{"compound": "HfSiO₄-on-silicon system with (001) substrate orientation", "system": "O atom (bonded to 2 Si at 1.64 Å with an angle of 142°; 4.1 Å from the defect's centre; 0.1 Å into the Si from the interface) at a Si dangling bond (backed by three Si) (charge +1; 1.0 Å into the Si from the interface) in a stack", "method": "HSE06 ΔSCF", "remark": "atoms' shifts narrowly missed their lab check; one small model of the interface", "core-level O 1s binding-energy shift (relative to the same atom without the defect) [eV]": 0.35}
{"compound": "α-cristobalite SiO2(101) with 4.9 single silanols per nm²", "system": "O atom (in a molecule with no bond to the surface; bonded to H and O; accepting an H bond from O, donating an H bond to O) of intact adsorbed H2O2, coverage 0.61 per nm²", "method": "HSE06 ΔSCF on r2SCAN+rVV10 geometries", "remark": "not checked against measurements; less sure, as electrons probably drifted into a level that the hole pulls down", "core-level O 1s binding-energy shift (relative to O bonded to H and O in gaseous H2O2) [eV]": -0.48}
{"compound": "Si(001) with an overlayer of SiO₂ (model 3)", "system": "O atom (bonded to 3 Si at 1.75 to 1.82 Å; 2.1 Å from the defect's centre; 2.1 Å into the Si from the interface) at a regular Si-Si bond with added H (charge +1; 1.1 Å into the Si from the interface) in a stack", "method": "r2SCAN ΔSCF on HSE06 geometries", "remark": "atoms' shifts narrowly missed their lab check; one small model of the interface; the named bond stays whole, and another breaks", "core-level O 1s binding-energy shift (relative to the same atom without the defect) [eV]": 2.12}
{"compound": "a-HfO₂ between two TiN(001) contacts (5.2 extra O/nm²)", "system": "O atom (bonded to 1 B at 1.38 Å and 2 Hf at 2.15 to 2.26 Å; bonded to the added B; 3.5 Å into the amorphous HfO2 from the electrode's outer plane) at interstitial B (2.4 Å into the amorphous HfO2 from the electrode's outer plane) in a stack", "method": "LAK ΔSCF on r2SCAN geometries", "remark": "atoms' shifts narrowly missed their lab check; one small model of the interface; the stack has a lower, rebuilt form; includes a wider rearrangement of the stack", "core-level O 1s binding-energy shift (relative to the same atom without the defect) [eV]": 1.47}
{"compound": "bare Rh(111)", "system": "O atom (bonded to H and O) of intact adsorbed H2O2, coverage 1.01 per nm²", "method": "r2SCAN ΔSCF on r2SCAN+rVV10 geometries", "remark": "not checked against measurements; at best metastable, as a reacted form is lower", "core-level O 1s binding-energy shift (relative to O bonded to H and O in gaseous H2O2, after adding the adsorbate-free surface's work function) [eV]": -4.01, "initial-state part of the O 1s shift (relative to O bonded to H and O in gaseous H2O2, after adding the adsorbate-free surface's work function) [eV]": 0.80, "final-state (screening) part of the O 1s shift (relative to O bonded to H and O in gaseous H2O2, after adding the adsorbate-free surface's work function) [eV]": -4.81}
{"compound": "bare Ge(100) p(2×2) surface with tilted dimers", "system": "O atom (in ClMoO2; bonded to Mo, and to Ge of the surface) of the adsorbed product of the step MoO2Cl2 → MoO2Cl* + Cl*, coverage 0.78 per nm²", "method": "r2SCAN ΔSCF on r2SCAN+rVV10 geometries", "remark": "not checked against measurements; the product may have lower forms; less sure, as electrons probably drifted into a level that the hole pulls down", "core-level O 1s binding-energy shift (relative to O bonded to Mo in gaseous MoO2Cl2) [eV]": -3.26, "final-state (screening) part of the O 1s shift (relative to O bonded to Mo in gaseous MoO2Cl2) [eV]": -2.48}
{"compound": "hydroxylated anatase TiO₂(001) at a terminal OH coverage of 4.7 nm⁻²", "system": "O atom (in ClMoO2; bonded to Mo; accepting an H bond from O) of the adsorbed product of the step O-H* + MoO2Cl2 → O-MoO2Cl* + HCl, coverage 0.78 per nm²", "method": "r2SCAN ΔSCF on r2SCAN+rVV10 geometries", "remark": "not checked against measurements; the real surface's full reconstruction is left out; the product may have lower forms", "core-level O 1s binding-energy shift (relative to O bonded to Mo in gaseous MoO2Cl2) [eV]": -1.38, "initial-state part of the O 1s shift (relative to O bonded to Mo in gaseous MoO2Cl2) [eV]": 0.12, "final-state (screening) part of the O 1s shift (relative to O bonded to Mo in gaseous MoO2Cl2) [eV]": -1.50}
{"compound": "amorphous phase of InGaZnO₄ (270 K/ps quench)", "system": "O atom (neighbours Ga at 1.87 Å (which has 3 O), Zn at 2.04 Å (4 O), In at 2.18 Å (5 O), In at 2.29 Å (6 O); 3.25 Å from the defect) at an O vacancy (charge 0; the missing O was bonded to 1 In and 2 Ga; nearest metals Ga at 1.7 Å, In at 2.0 Å, Ga at 2.1 Å, Ga at 3.0 Å and Zn at 3.3 Å)", "method": "r2SCAN ΔSCF", "remark": "not checked against measurements; a learned potential made the glass", "core-level O 1s binding-energy shift (relative to its element's mean in the defect-free film) [eV]": -0.48}
{"compound": "amorphous-Al₂O₃/β-Ga₂O₃(2̄01) stack", "system": "O atom (bonded to 3 Al at 1.76 to 1.93 Å; 5.0 Å into the amorphous Al2O3 from the interface) in a stack", "method": "HSE06 ΔSCF", "remark": "atoms' shifts narrowly missed their lab check; one small model of the interface; the glass has partly ordered; includes this model's interface dipole", "core-level O 1s binding-energy shift (relative to the mean line inside the β-Ga2O3) [eV]": 0.08}
{"compound": "fluorinated monoclinic HfO2(-111), with 18.3 F per nm²", "system": "O atom (bonded to H and C; donating an H bond to F) of intact adsorbed acetic acid, coverage 0.76 per nm²", "method": "r2SCAN ΔSCF on r2SCAN+rVV10 geometries", "remark": "not checked against measurements; the surface is metastable, as it has a lower form; a bond of the surface opens", "core-level O 1s binding-energy shift (relative to O bonded to H and C in gaseous AcOH) [eV]": 0.53, "initial-state part of the O 1s shift (relative to O bonded to H and C in gaseous AcOH) [eV]": 1.93, "final-state (screening) part of the O 1s shift (relative to O bonded to H and C in gaseous AcOH) [eV]": -1.40}
{"compound": "pair of W(110) electrodes separated by amorphous Al₂O₃", "system": "O atom (bonded to 2 Al at 1.81 Å and 1 W at 2.12 Å; 2.1 Å into the amorphous Al2O3 from the electrode's outer plane) in a stack", "method": "LAK ΔSCF on r2SCAN geometries", "remark": "atoms' shifts narrowly missed their lab check; one small model of the interface; the stack has a lower, rebuilt form; the shift's zero is unsure by a few tenths of an eV", "core-level O 1s binding-energy shift (relative to the mean line 3 to 5.5 Å from the metal in the amorphous Al2O3) [eV]": -1.63}
{"compound": "amorphous In-Ga mixed oxide with a molar In-to-Ga ratio of 1:2", "system": "O atom (neighbours Ga at 1.96 Å (which has 6 O), Ga at 1.98 Å (5 O), In at 2.18 Å (6 O), In at 2.26 Å (5 O)), defect-free, quenched sample 1", "method": "r2SCAN ΔSCF", "remark": "not checked against measurements; a learned potential made the glass", "core-level O 1s binding-energy shift (relative to its element's mean in the defect-free film) [eV]": 0.18}
{"compound": "wurtzite ZnO", "space_group": "P63mc", "system": "In on Zn's site next to Sn on Zn's site, charge +1, atom: O with 2 Zn at 1.97 to 1.99 Å, 1 In at 2.12 Å and 1 Sn at 2.20 Å, 2.1 Å from the defect", "method": "PBEsol ΔSCF on r2SCAN geometries", "remark": "such values missed their lab check", "core-level O 1s binding-energy shift (relative to the perfect crystal) [eV]": 0.22}
{"compound": "SiO₂ film on Si₃N₄", "system": "O atom (bonded to 2 Si at 1.59 to 1.63 Å with an angle of 132°; 4.3 Å from the defect's centre; 0.9 Å into the amorphous SiO2 from the interface) at an O vacancy (charge -1; spin moment 1 μB; 2.7 Å into the amorphous SiO2 from the interface) in a stack", "method": "PBEsol ΔSCF on HSE06 geometries", "remark": "atoms' shifts narrowly missed their lab check; one small model of the interface; the mean of any spin-split line", "core-level O 1s binding-energy shift (relative to the mean line inside the amorphous SiO2 without the defect) [eV]": -1.14}
{"compound": "amorphous Ga-Zn oxide (Ga:Zn = 5:1)", "system": "O atom (of a hydroxyl; neighbours Ga at 2.08 Å (which has 5 O), Ga at 2.10 Å (5 O), Ga at 2.14 Å (5 O); H at 0.970 Å; 0.97 Å from the defect) at interstitial H (charge +1; as a hydroxyl; nearest metals Ga at 2.5 Å, Ga at 2.5 Å, Zn at 2.5 Å, Zn at 2.5 Å and Ga at 2.6 Å)", "method": "LAK ΔSCF on r2SCAN geometries", "remark": "a learned potential made the glass; includes a lasting rearrangement of the glass; without the cell's charged background, about 0.2 eV higher per unit of positive charge", "core-level O 1s binding-energy shift (relative to its element's mean in the defect-free film) [eV]": 1.70}
{"compound": "amorphous Ga-Zn oxide (Ga:Zn = 1:5)", "system": "O atom (neighbours Zn at 1.84 Å (which has 4 O), Zn at 1.89 Å (4 O), Zn at 1.91 Å (3 O); 2.93 Å from the defect) at interstitial H (charge -1; as H on metal; nearest metals Zn at 1.6 Å, Zn at 1.7 Å, Zn at 3.2 Å, Zn at 3.2 Å and Zn at 3.2 Å)", "method": "r2SCAN ΔSCF", "remark": "not checked against measurements; a learned potential made the glass; usually not the lowest form at this charge; without the cell's charged background, about 0.2 eV higher per unit of positive charge", "core-level O 1s binding-energy shift (relative to its element's mean in the defect-free film) [eV]": -0.94}
{"compound": "amorphous Al₂O₃ film on amorphous SiO₂", "system": "O atom (bonded to 3 Al at 1.75 to 1.88 Å; 5.2 Å into the amorphous Al2O3 from the interface) in a stack", "method": "HSE06 ΔSCF", "remark": "atoms' shifts narrowly missed their lab check; one small model of the interface", "core-level O 1s binding-energy shift (relative to the mean line inside the amorphous Al2O3) [eV]": 0.00}
{"compound": "baddeleyite (zirconium(IV) oxide)", "system": "S-on-O substitution (SO), charge +2, on the O site with 3 Zr at 2.05 to 2.16 Å, atom: O with 1 S at 1.70 Å and 3 Zr at 2.18 to 2.28 Å, 1.7 Å from the defect", "method": "r2SCAN ΔSCF", "remark": "such values missed their lab check", "core-level O 1s binding-energy shift (relative to the same site in the perfect crystal) [eV]": 2.52, "core-level O 1s binding-energy shift (relative to the mean over O's sites in the perfect crystal) [eV]": 2.29, "initial-state part of the O 1s shift (relative to the same site in the perfect crystal) [eV]": 2.58, "final-state (screening) part of the O 1s shift (relative to the same site in the perfect crystal) [eV]": -0.06}
{"compound": "α-aluminum(III) oxide", "space_group": "R3̄c, #167", "system": "C–C defect pair (CAl–CO), charge +3, atom: O with 1 C at 1.38 Å and 2 Al at 1.91 to 2.12 Å, 1.4 Å from the defect", "method": "r2SCAN ΔSCF", "remark": "such values missed their lab check", "core-level O 1s binding-energy shift (relative to the perfect crystal) [eV]": 2.65, "initial-state part of the O 1s shift (relative to the perfect crystal) [eV]": 2.75, "final-state (screening) part of the O 1s shift (relative to the perfect crystal) [eV]": -0.10}
{"compound": "bixbyite diindium trioxide", "space_group": "Ia3̄, #206", "system": "vacancy–H defect pair (Vac_In–Hᵢ), charge -2, on the In site with 6 O at 2.13 to 2.23 Å, atom: O with 1 H at 0.99 Å and 3 In at 2.21 to 2.32 Å, 1.0 Å from the defect", "method": "HSE06 ΔSCF on r2SCAN geometries", "remark": "such values missed their lab check", "core-level O 1s binding-energy shift (relative to the perfect crystal) [eV]": 0.78}
{"compound": "hexagonal lanthanum sesquioxide", "space_group": "P3̄m1, #164", "system": "Si-on-La substitution (SiLa), charge +1, atom: O with 1 Si at 1.68 Å and 3 La at 2.41 to 2.42 Å, 1.7 Å from the defect", "method": "HSE06 ΔSCF on r2SCAN geometries", "remark": "such values missed their lab check", "core-level O 1s binding-energy shift (relative to the same site in the perfect crystal) [eV]": 1.50, "core-level O 1s binding-energy shift (relative to the mean over O's sites in the perfect crystal) [eV]": 1.63}
{"compound": "amorphous In-Ga oxide (In:Ga = 3:1)", "system": "O atom (neighbours Ga at 1.87 Å (which has 4 O), Ga at 2.05 Å (5 O), In at 2.10 Å (5 O)), defect-free, quenched sample 2", "method": "HSE06 ΔSCF on r2SCAN geometries", "remark": "not checked against measurements; a learned potential made the glass", "core-level O 1s binding-energy shift (relative to its element's mean in the defect-free film) [eV]": 0.20}
{"compound": "amorphous Al₂O₃ film on amorphous InGaZn₄O₇", "system": "O atom (bonded to 2 Al at 1.83 to 2.03 Å and 2 Zn at 1.96 to 2.00 Å; bonded to the added Al; 0.6 Å into the amorphous InGaZn4O7 from the interface) at Al on Zn's site with added H (charge +2; 2.2 Å into the amorphous InGaZn4O7 from the interface) in a stack", "method": "r2SCAN ΔSCF on HSE06 geometries", "remark": "atoms' shifts narrowly missed their lab check; one small model of the interface; includes a wider rearrangement of the stack", "core-level O 1s binding-energy shift (relative to the same atom without the defect) [eV]": 0.99}
{"compound": "amorphous Ga-Zn mixed oxide with a molar Ga-to-Zn ratio of 1:2", "system": "O atom (of a hydroxyl; neighbours Ga at 1.88 Å (which has 4 O), Zn at 1.99 Å (4 O); H at 0.989 Å; 0.99 Å from the defect) at interstitial H (charge +1; as a hydroxyl; nearest metals Ga at 2.4 Å, Zn at 2.4 Å, Zn at 2.4 Å, Zn at 2.7 Å and Zn at 2.9 Å)", "method": "HSE06 ΔSCF on r2SCAN geometries", "remark": "a learned potential made the glass; includes a lasting rearrangement of the glass; without the cell's charged background, about 0.2 eV higher per unit of positive charge", "core-level O 1s binding-energy shift (relative to its element's mean in the defect-free film) [eV]": 1.13}
{"compound": "a-Al₂O₃ between two TaN(001) contacts (4.8 extra O/nm²)", "system": "O atom (bonded to 3 Al at 1.76 to 1.80 Å; bonded to the added Al; 2.0 Å into the amorphous Al2O3 from the electrode's outer plane) at Al on Ta's site (0.3 Å outside the electrode's outer plane) in a stack", "method": "r2SCAN ΔSCF", "remark": "atoms' shifts narrowly missed their lab check; one small model of the interface; the stack has a lower, rebuilt form", "core-level O 1s binding-energy shift (relative to the same atom without the defect) [eV]": 0.71}
{"compound": "amorphous In-Ga-Zn oxide (In:Ga:Zn = 1:1:2)", "system": "O atom (neighbours Ga at 1.91 Å (which has 4 O), Zn at 2.01 Å (4 O), Zn at 2.06 Å (3 O), In at 2.19 Å (4 O); 2.62 Å from the defect) at an O vacancy holding one H (charge +1; as H on metal; the missing O was bonded to 2 In and 2 Zn; nearest metals Zn at 1.8 Å, In at 2.1 Å, In at 2.3 Å, Zn at 2.5 Å and In at 3.1 Å)", "method": "LAK ΔSCF on r2SCAN geometries", "remark": "not checked against measurements; a learned potential made the glass; without the cell's charged background, about 0.2 eV higher per unit of positive charge", "core-level O 1s binding-energy shift (relative to its element's mean in the defect-free film) [eV]": 0.76}
{"compound": "amorphous 1:3:2 indium-gallium-zinc oxide", "system": "O atom (of those within 4 Å) whose 1s level changes most at an O vacancy holding one H (charge -1; with two electrons trapped on metals)", "method": "LAK ΔSCF on r2SCAN geometries", "remark": "not checked against measurements; a learned potential made the glass; without the cell's charged background, about 0.2 eV higher per unit of positive charge; some sites may ionize in a larger cell; some sites aren't minima in HSE06; some sites include a lasting rearrangement of the glass; most sites are probably less stable than at charge +1", "core-level O 1s binding-energy shift (relative to its element's mean in the defect-free film, mean over 17 sites) [eV]": -0.32, "core-level O 1s binding-energy shift (relative to its element's mean in the defect-free film, lowest of 17 sites) [eV]": -1.19, "core-level O 1s binding-energy shift (relative to its element's mean in the defect-free film, highest of 17 sites) [eV]": 0.41}
{"compound": "adsorbate-free Co (0001) facet", "system": "O atom (bonded to 3 Co of the surface) of reacted N2O (split into N2 (on Co) and O (on Co)), coverage 1.19 per nm²", "method": "PBEsol ΔSCF on r2SCAN+rVV10 geometries", "remark": "not checked against measurements; other products may be lower", "core-level O 1s binding-energy shift (relative to O bonded to N in gaseous N2O, after adding the adsorbate-free surface's work function) [eV]": -6.99}
{"compound": "cuprite (red copper oxide)", "system": "Zn-on-Cu substitution (ZnCu), charge +1, atom: O with 1 Zn at 1.85 Å and 3 Cu at 1.85 Å, 1.9 Å from the defect", "method": "r2SCAN ΔSCF", "remark": "such values missed their lab check", "core-level O 1s binding-energy shift (relative to the perfect crystal) [eV]": 0.80, "initial-state part of the O 1s shift (relative to the perfect crystal) [eV]": 0.87, "final-state (screening) part of the O 1s shift (relative to the perfect crystal) [eV]": -0.07}
{"compound": "amorphous In-Ga-Zn oxide (In:Ga:Zn = 1:4:1)", "system": "O atom (neighbours Ga at 1.94 Å (which has 4 O), Ga at 1.95 Å (4 O), Ga at 2.06 Å (5 O), Zn at 2.31 Å (5 O)), defect-free, quenched sample 1", "method": "HSE06 ΔSCF on r2SCAN geometries", "remark": "not checked against measurements; a learned potential made the glass", "core-level O 1s binding-energy shift (relative to its element's mean in the defect-free film) [eV]": 1.12}
{"compound": "amorphous HfO₂ film on amorphous SiO₂", "system": "mean line of the regular O atoms inside the amorphous SiO2 in a stack", "method": "PBEsol ΔSCF on HSE06 geometries", "remark": "one small model of the interface; includes this model's interface dipole", "core-level O 1s binding-energy shift (relative to the mean line inside the amorphous HfO2) [eV]": 1.71}
{"compound": "amorphous In-Zn mixed oxide with a molar In-to-Zn ratio of 1:2", "system": "O atom (neighbours Zn at 2.04 Å (which has 4 O), Zn at 2.08 Å (4 O), In at 2.19 Å (4 O), In at 2.20 Å (6 O); 2.49 Å from the defect) at an O vacancy (charge +2; the missing O was bonded to 4 In; nearest metals In at 2.4 Å, In at 2.4 Å, In at 2.5 Å, In at 2.7 Å and Zn at 3.0 Å)", "method": "r2SCAN ΔSCF", "remark": "not checked against measurements; a learned potential made the glass; the structure isn't a minimum in HSE06; without the cell's charged background, about 0.2 eV higher per unit of positive charge", "core-level O 1s binding-energy shift (relative to its element's mean in the defect-free film) [eV]": 0.24}